Computed values

According to r2SCAN molecular dynamics, one impact of a neutral 25 eV Ar atom on H-passivated Si(111) (one H per top Si) after 5.2 per nm² of H-to-Br exchange (incident along the surface normal, aim point 0.1 Å from the topmost Si, trajectory 0.11 Å from H (1.5 Å above the top) and 0.10 Å from a top Si, T = 0 K, depth measured down from the topmost host atom (negative above)) (remark: one trajectory, not a mean) has a kinetic energy of the slab (at 35.3 fs) of 6.24 eV, a kinetic energy of the slab (at 47.2 fs) of 10.00 eV, a kinetic energy of the slab (at 154.3 fs) of 4.05 eV, a kinetic energy of the slab (at 260.7 fs) of 4.76 eV, a kinetic energy of the slab (at 300.9 fs) of 4.49 eV and a kinetic energy of the slab (at 357 fs) of 5.71 eV.
According to DFT-r2SCAN, an O atom (bonded to 1 In and 2 Zn; 2.92 Å from the defect) at interstitial H (charge +1; as a hydroxyl; nearest metals Zn at 2.5 Å, In at 2.6 Å, In at 2.6 Å, Zn at 2.7 Å and In at 2.8 Å) in indium zinc oxide (amorphous, 2 In per 1 Zn) (remark: such values missed their lab check; a learned potential made the glass) has a quadrupole coupling C_Q of ¹⁷O of 3.94 MHz and a field-gradient asymmetry η of 0.66.
According to rev-vdW-DF2, SiH2Cl adsorbed on Si-terminated tetragonal WSi2(112) precovered with 14.5 F per nm² (1.24 nm² cell) (remark: the surface itself rearranges; the layer rearranges into a lower form than its reference; the layer has a lower arrangement that the search missed; may include a further rebuilding of the surface) has a net Bader charge on the adsorbate of 0.25 e, a work function change on adsorption of -0.12 eV and a highest harmonic wavenumber of the adsorbate of 2224 cm-1.
At the DFT-HSE06 level, Al-site Ca adjacent to Al-site Ga in α-Al₂O₃ (charge 0, spin 1/2, about C1 symmetry, nucleus: O with 3 Al at 1.87 to 2.00 Å, with the most spin) shows an isotropic ¹⁷O hyperfine coupling a of -54.2 MHz, an axial ¹⁷O hyperfine coupling b (A∥ = a + 2b) of -90.7 MHz, a quadrupole coupling eQVzz/h of ¹⁷O of -9.29 MHz, a field-gradient asymmetry η of 0.34, a net spin on the atom (in its Voronoi cell) of 0.554 electrons and a net s spin on the atom (in its PAW sphere) of 0.011 electrons.
At the RPBE on rescaled r2SCAN geometries level, Br interstitial migration in orthorhombic MoN (Pnma) (stable configuration: substitutional Br on the N sublattice plus the ejected N atom) (remark: not checked against measurements; the small cell strains the interstitial, raising its energy; the small cell strains the saddle, raising its energy; one hop wasn't confirmed by a DFT saddle, so a barrier may be higher; a lower path may have been missed) shows a migration barrier for diffusion in three dimensions (without zero-point energy) of 4.62 eV and a migration barrier for diffusion in three dimensions (with zero-point energy from r2SCAN) of 4.61 eV.
According to HISS, Ga-site Ca adjacent to a vacant Ga site in β-Ga₂O₃ (C2/m) (Ga sites: CN = 4 to O, d_avg = 1.84 Å, and CN = 6 to O, d_avg = 2.00 Å, M = 2 μB (q = 0), 1 μB (q = -1)) (remark: the same atoms are lower as another defect; such barriers missed their lab check, and real ones can be far lower) has a classical capture barrier from the configuration-coordinate curves (electron capture at charge 0) of 0.42 eV and a Marcus capture barrier (electron capture at charge 0) of 0.47 eV.
According to HSE06 on r2SCAN geometries, an O atom (bonded to 3 In and 1 Zn; 3.35 Å from the defect) at an O vacancy (charge 0; the missing O was bonded to 4 In; nearest metals In at 1.8 Å, In at 1.9 Å, In at 2.3 Å, In at 2.8 Å and Zn at 3.8 Å) in amorphous oxide with a metal composition of In:Ga:Zn = 3:1:1 (remark: such values missed their lab check; a learned potential made the glass; the structure isn't a minimum in HSE06; includes a lasting rearrangement of the glass) has a quadrupole coupling C_Q of ¹⁷O of -2.09 MHz.
According to r2SCAN on HSE06 geometries, Sn-site In adjacent to H at an interstitial site in rutile SnO₂ (charge +1, spin 1/2, about C1 symmetry, nucleus: Sn with 6 O at 2.05 to 2.08 Å, 4.8 Å from the atom with the most spin) has a net spin on the atom (in its Voronoi cell) of 0.000 electrons.
According to HSE06 on r2SCAN geometries, an O atom (bonded to 2 Ga and 2 Zn; 2.59 Å from the defect) at an O vacancy holding one H (charge -1; as H on metal; the missing O was bonded to 1 Ga and 3 Zn; nearest metals Zn at 1.7 Å, Ga at 1.8 Å, Zn at 2.1 Å, Zn at 2.1 Å and Ga at 3.4 Å) in amorphous oxide with a metal composition of In:Ga:Zn = 1:3:6 (remark: such values missed their lab check; a learned potential made the glass; it may ionize in a larger cell; metals trap two of the electrons, and in HSE06 such forms are almost never as stable as charge +1) has a quadrupole coupling C_Q of ¹⁷O of -2.53 MHz.
According to r2SCAN + transition-state theory, interstitial N₂ in a-In₂O₃ (mean over sites beside voids) (remark: a learned potential made the glass; not checked against measurements; a lower hop is often missed; one hop doesn't show how mobile it is) has a log10 of the lowest-barrier hop's rate per second (charge 0, N2 moves to another place, at 100 °C) of -6.9, a log10 of the lowest-barrier hop's rate per second (charge 0, N2 moves to another place, at 250 °C) of -1.4 and a log10 of the lowest-barrier hop's rate per second (charge 0, N2 moves to another place, at 400 °C) of 1.7.
According to r2SCAN+rVV10, the etch step (*O)3SiF + H2O(g) → (*O)2SiF(OH) + *OH (H2O breaking the Si-O back bond; biaxially strained by -4%) on hydroxylated (101) face of α-cristobalite (SiO₂) bearing 4.9 Q³ silanols per nm² (supercell cross-section 1.50 nm²) has a length of the new Si-O bond in the product of 1.63 Å and a length of the new O-H bond in the product of 0.97 Å.
At the DFT-HSE06 level, N-site F adjacent to Ga-site Fe in wurtzite GaN (charge +2, spin 5/2, about Cs symmetry, nucleus: Fe with 3 N at 1.91 to 1.92 Å and 1 F at 2.10 Å, part of the defect and with the most spin) (remark: transition-metal guests' couplings missed their lab check; the orbital term is left out, and may be large) shows an isotropic ⁵⁷Fe hyperfine coupling a of -7.95 MHz and an axial ⁵⁷Fe hyperfine coupling b (A∥ = a + 2b) of -0.19 MHz.
At the r2SCAN ΔSCF on r2SCAN+rVV10 geometries level, a surface Ge atom (bonded to 3 Ge, and to Cl of the adsorbate; 0.6 Å below the adsorbate-free surface's top heavy atom) beside intact adsorbed AlCl3 on clean Ge(100)-p(2×2) surface with asymmetric dimers (0.78 nm⁻² coverage) (remark: its lab check passed, but had no case like this; a 3p hole stands in for the 3d one) shows a core-level Ge 3d5/2 binding energy (from the vacuum level of the adsorbate-free surface, calibrated to one measured line) of 34.19 eV, a core-level Ge 3d5/2 binding-energy shift (relative to the substrate's own line) of 0.39 eV, an initial-state part of the Ge 3d5/2 shift (relative to the substrate's own line) of 0.30 eV and a final-state (screening) part of the Ge 3d5/2 shift (relative to the substrate's own line) of 0.09 eV.
According to r2SCAN with semicore states, a Zn atom (bonded to 4 O at 1.96 to 2.16 Å) in gallium zinc oxide (amorphous, 1 Ga per 2 Zn) (no defects, quench #4) (remark: such values missed their lab check; a learned potential made the glass) has a quadrupole coupling C_Q of ⁶⁷Zn of 32.5 MHz.
At the DFT-r2SCAN level, an additional B atom in a-WSi₂ (average over structural realizations) (remark: not checked against measurements; a site's energy may be too low, if the glass itself settled; the glass itself settled at a site, which makes this unsure; a most stable site has a host atom moved to another place, and a lower one may have been missed; a learned potential made the glass) shows a zero-point correction to the activation energy of diffusion of -0.02 eV.
At the harmonic transition-state theory on RPBE//rev-vdW-DF2 level, H transfer from adsorbed (CH₃)₂NNH₂ to the surface, leaving adsorbed CH₃N(CH₂)NH₂, on Ir(111) already bearing 1.9 MeCp ligands per square nanometer (cell cross-section 1.61 nm^2) (remark: may be too fast, as any rise to the separated fragments isn't counted) shows a log10 of the forward rate constant in s⁻¹ (200 °C) of 1.7, a log10 of the forward rate constant in s⁻¹ (300 °C) of 3.6 and a log10 of the forward rate constant in s⁻¹ (400 °C) of 4.9.
At the level of a mean-field microkinetic model on rev-vdW-DF2 (worse than guessing on published processes), thermal ALD of Ni2Al3 on Al-terminated Ni2Al3(10-11) from Ni(dmap)2, then AlI3, then H2 (doses: 10 Pa for 2 s then 100 Pa for 10 s then 100 Pa for 10 s, with 5 s purges, dmap: 1-dimethylamino-2-propoxide) (remark: this model missed its lab check; growth from the precursor alone may be false; the precursor already loosens a ligand as it lands; the model has no sink for the precursor's carbon, so any that stays limits growth; saturation is unsure, as dense layers rebuild the surface; no growth of Ni2Al3, with solid Al2O3 favoured; that may be false, as this functional puts deposition too far uphill) shows a net Al growth per cycle (100 °C) of 0.00 atoms/nm² and a net Ni growth per cycle (100 °C) of 0.00 atoms/nm².
At the ωB97M-V//r2SCAN+rVV10 level, the reaction Sr* + F* + CF3COOH(g) → Sr(CF3COO)* + HF(g) at a top Sr atom (originally bonded to 7 F) on (111) SrF₂ (1.29 nm^2 surface supercell) (remark: not checked against measurements) shows a reaction energy of the ligand's uptake of -0.15 eV.
According to r2SCAN+rVV10, one triplet O2 molecule in Si-rich a-SiN:H with 13 at.% H (Si₅₂N₅₆H₁₆ model) (energetically preferred site in one glass model, centered 2.46 Å from the nearest atom of the unperturbed network, closest approach O–H at 2.47 Å, guest at rest) (remark: the glass is a bond-switching model; the search can miss sites where the gas takes an electron or reacts) has a harmonic wavenumber of the guest with the glass held still (highest mode) of 1580 cm-1, a harmonic wavenumber of the guest with the glass held still (2nd highest mode) of 160 cm-1, a harmonic wavenumber of the guest with the glass held still (3rd highest mode) of 140 cm-1, a harmonic wavenumber of the guest with the glass held still (4th highest mode) of 110 cm-1, a harmonic wavenumber of the guest with the glass held still (5th highest mode) of 90 cm-1 and a harmonic wavenumber of the guest with the glass held still (6th highest mode) of 60 cm-1.
According to DFT-r2SCAN, Re (P63/mmc) (in tension along [0001], other stresses relaxed) (remark: in r2SCAN the structure is unstable, or nearly so, even before it's strained) has a shortest Re-Re distance (among the unstrained crystal's neighbours, at the highest stress) of 2.67 Å and a longest Re-Re distance (among the unstrained crystal's neighbours, at the highest stress) of 3.09 Å.
According to DFT-HSE06, As-site Sn in ZB GaAs (remark: a charge may not be stable; not checked against measurements) has a zero phonon line (electron capture at charge 0) of 1.04 eV, a relaxation energy (electron capture at charge 0) of 0.26 eV, a mean phonon energy (electron capture at charge 0) of 27 meV, a lower bound on the Huang Rhys factor (electron capture at charge 0) of 9.4, a classical barrier to nonradiative capture (electron capture at charge 0) of 0.61 eV and an emission peak if radiative (electron capture at charge 0) of 0.79 eV.
At the DFT-r2SCAN level, Y-site Al adjacent to O-site N in cubic Y₂O₃ (Ia3̄) (charge +2, C1 symmetry, local vibrational mode: the 2nd highest of 5, shared by the defect's Al and N) (remark: its lab check passed, but had no case like this) shows a harmonic wavenumber of 725 cm-1, a harmonic wavenumber (¹⁵N in place of ¹⁴N at the defect's N) of 720 cm-1 and a harmonic wavenumber (¹⁸O in place of ¹⁶O at an O 1.78 Å from the defect's Al) of 715 cm-1.
At the LAK on r2SCAN geometries level, an O atom (bonded to 2 In and 1 Ga at 1.89 to 2.19 Å) in amorphous oxide with a metal composition of In:Ga:Zn = 2:3:1 (no defects, quench #6) (remark: such values missed their lab check; a learned potential made the glass) shows a quadrupole coupling C_Q of ¹⁷O of -3.53 MHz.
At the rev-vdW-DF2 level, the reaction SiH4* → SiH3* + H* on Rh(111) precovered with 11.9 F per nm² (1.01 nm² cell) (remark: this method missed its lab check on clean surfaces' barriers) shows an energy of the transition state relative to the gas-phase reactant of -0.24 eV.
According to HSE06 on r2SCAN geometries, an In atom (bonded to 5 O; to 6 O without the defect; 2.92 Å from the defect) at two interstitial H from a split H2 (charge 0; as one H on metal and a hydroxyl; the metals nearest to either H are In at 1.9 Å, In at 2.4 Å, Ga at 2.4 Å, In at 2.5 Å and In at 2.9 Å) in indium gallium oxide (amorphous, 3 In per 1 Ga) (remark: such values missed their lab check, which had only other elements; a learned potential made the glass) has a quadrupole coupling C_Q of ¹¹⁵In of 241 MHz.
According to PBEsol on r2SCAN geometries, Na migration by the vacancy mechanism in Ag (Fm-3m) (on Ag's site, paired with a vacancy of Ag) (remark: the same calculation in r2SCAN missed its lab check on differences between solutes) has an activation energy of diffusion with equilibrium vacancies of 1.55 eV and an activation energy of diffusion at a fixed vacancy concentration of 0.56 eV.
According to PBEsol ΔSCF on r2SCAN+rVV10 geometries, a surface Hf atom (bonded to 6 O, and to Cl of the adsorbate; 3.1 Å below the adsorbate-free surface's top heavy atom) beside intact adsorbed Si2Cl6 on a-HfO₂ (6.7 OH/nm²) (0.84 nm⁻² coverage) (remark: its lab check passed, but had no case like this; one small patch, and a learned potential made the glass; its calibration, in a metal, may not carry over; at best metastable, as a reacted form is lower; less sure for a transition metal in a compound) has a core-level Hf 4f7/2 binding energy (from the vacuum level of the adsorbate-free surface, calibrated to one measured line) of 20.67 eV.
According to PBEsol + non-self-consistent spin-orbit coupling on rescaled r2SCAN geometries, a freestanding 0.68 nm (100) film of cubic HfN (Fm3̄m) (3-monolayer film, J ∥ [001], 300 K) (remark: not checked against measurements) has a ballistic conductance per width of 7.17 G₀/nm, a ballistic conductance per cross-sectional area of 0.826 ×10¹⁵ S/m², a ratio to the bulk's ballistic conductance per area of 0.787 and a ratio to the bulk's conductivity (at the same constant relaxation time) of 0.662.
At the DFT-r2SCAN level, an O atom (bonded to 1 In and 2 Ga; to 1 In, 2 Ga and 1 Zn without the defect; 3.12 Å from the defect) at an O vacancy (charge +2; the missing O was bonded to 1 In, 1 Ga and 2 Zn; nearest metals Zn at 1.9 Å, Ga at 2.2 Å, In at 2.6 Å, Zn at 2.7 Å and Zn at 3.0 Å) in amorphous InGaZnO4 of low density (4.75 g/cm³) (remark: not checked against measurements; a learned potential made the glass; includes a lasting rearrangement of the glass; without the cell's charged background, about 0.2 eV higher per unit of positive charge; with the core hole its sign may differ) shows an initial-state O 1s binding-energy shift (relative to its element's mean in the defect-free film) of -0.12 eV and an initial-state O 1s binding-energy shift (relative to the same atom without the defect) of -0.42 eV.
According to DFT-r2SCAN, a Zn atom (bonded to 5 O; 3.56 Å from the defect) at an O vacancy holding one H (charge +1; as H on metal; the missing O was bonded to 3 Ga; nearest metals Ga at 1.9 Å, Ga at 2.0 Å, Ga at 2.3 Å, Ga at 3.4 Å and Ga at 3.4 Å) in gallium zinc oxide (amorphous, 5 Ga per 1 Zn) (remark: such values missed their lab check; a learned potential made the glass) has a quadrupole coupling C_Q of ⁶⁷Zn of -11.5 MHz and a field-gradient asymmetry η of 0.24.
According to DFT-r2SCAN, an extra O atom in amorphous Ru46W28N26 (mean over cells, without zero-point energy) (remark: not checked against measurements; leaves out a cell with no converged saddle; for H in metallic glasses such barriers are mostly above the measured ones; a learned potential made the glass) has an activation energy of permeation (per atom, from triplet O2 gas) of -0.18 eV.
According to transition-state theory with Eckart tunneling on PW6B95-D3(BJ)//ωB97X-D3(BJ), the bimolecular gas-phase abstraction step CF₃ + Ta(CH₃)₃Cl₂ → CHF₃ + Ta(CH₂)(CH₃)₂Cl₂ (remark: not checked against measurements) has a log10 of the rate constant in cm³ molecule⁻¹ s⁻¹ (100 °C, high-pressure limit) of -16.8, a log10 of the rate constant in cm³ molecule⁻¹ s⁻¹ (200 °C, high-pressure limit) of -16.3, a log10 of the rate constant in cm³ molecule⁻¹ s⁻¹ (300 °C, high-pressure limit) of -15.9 and a log10 of the rate constant in cm³ molecule⁻¹ s⁻¹ (400 °C, high-pressure limit) of -15.6.